Simulation summary

With DFT-r2SCAN, we obtain for thiospinel CuZr2S4 a density ρ of 4.42 g/cc, a decomposition energy ΔE_d (compound minus competing phases) of -1 meV per atom, a cohesive energy of 5.42 eV atom⁻¹ and a density of states at the Fermi energy of 0.40 per eV per atom.
With DFT-PBEsol, we obtain for ScWMn2 [Fm-3m, No. 225] a density ρ of 10.35 g/cc, a decomposition energy ΔE_d (compound minus competing phases) of 119 meV per atom and a density of states at the Fermi energy of 0.81 per eV per atom.
With r²SCAN+rVV10, we obtain for Ag2CdSnS4 [I-4, No. 82] a density ρ of 4.93 g/cc, a decomposition energy ΔE_d (compound minus competing phases) of 7 meV per atom and a cohesive energy of 3.37 eV atom⁻¹. As measured, Ag2CdSnS4 (orthorhombic) has a density of 4.9521 g/cm³ (X-ray density).
With DFT-PBEsol, we obtain for Nb11MnSi24 [C222, No. 21] a density ρ of 5.71 g/cc, a decomposition energy ΔE_d (compound minus competing phases) of 24 meV per atom and a density of states at the Fermi energy of 0.40 per eV per atom.